Computed values

CdCu2SiS2Se2 (C2, No. 5), Hg(Cd), substituted fraction x = 1/4 / HSE (remark: doubtful: it includes the strain energy of another functional's geometry) / substitution energy 0.97 eV
Y5InSe4 (I4/m), neutral Y vacancy (next to 1 In and 5 Se), 30-atom cell, from the pure elements / GGA-PBEsol / formation energy 2.11 eV
HfGeTe (P4/nmm), (100) surface, 3.8 Å film / HSE / density of states within about 0.2 eV of the Fermi level 0.431 states/eV per atom
SnIn2TeO8 (Cmmm, No. 65), Bi(Sn), substituted fraction x = 1/4 / GGA-PBEsol / substitution energy 2.35 eV
Mg2CdTe3 (Cc), I substituting for Te (site 1 of 3), 1 in 18 / mBEEF (remark: doubtful: it includes the strain energy of another functional's geometry) / substitution energy 1.42 eV
CoRh2Mo(100) slab (I4/mmm, No. 139), 7.5-Å-thick slab / GGA-PBEsol / density of states within about 0.2 eV of the Fermi level 1.243 states/eV per atom / spin polarisation near the Fermi level -19.66 % / largest spin moment on one atom 1.485 μB
ordered ZrIn0.5Al0.5 (I-4m2, No. 119), Ti(Zr) (site 1 of 2), substituted fraction x = 1/18 / r2SCAN+D3(BJ) / substitution energy 0.33 eV
AgLa4Mg3 (P4/mmm, No. 123), N(i)[0], 32-atom simulation cell, with respect to the elemental phases / r2SCAN-L (remark: doubtful: it includes the strain energy of another functional's geometry) / formation energy -2.70 eV